Calculated properties

1. orthorhombic RhIrNi2Al4 (Pmm2, no. 25): r2SCAN meta-GGA density of states within about 0.2 eV of the Fermi energy 0.396 states/eV per atom
2. tetragonal IrCo3Al4 (P4/mmm, no. 123): r2SCAN meta-GGA density of states within about 0.2 eV of the Fermi energy 0.441 states/eV per atom
3. rhombohedral Ga2PSb (R3m, no. 160), -1.2% [0001] uniaxial strain: r²SCAN+SOC density of states within about 0.2 eV of the Fermi energy 0.017 states/eV per atom
4. tetragonal Y2AuZn (P4/mmm, no. 123): HSE06 hybrid DFT density of states within about 0.2 eV of the Fermi energy 0.482 states/eV per atom, mean Fermi speed 5.128 10⁵ m/s, arithmetic mean of the Voigt and Reuss shear moduli 41.59 GPa, E_Hill 105.0 GPa, c11 120.9 GPa, c12 55.59 GPa